Computed values

Σ3 asymmetric tilt grain boundary with (441) and (225) boundary planes about the [1-10] axis in CsCl-type RuAl
functional: PBEsol + Landauer transport
remark: the same calculation in r2SCAN missed its lab check on pure metals' clean boundaries
resistance-area product: 1.41 fΩ m²
electron reflection coefficient R (mean), (441) side incidence: 66.0 %
electron reflection coefficient R (mean), (225) side incidence: 65.5 %
conductance per area from the Landauer formula: 0.4667 ×10¹⁵ S/m²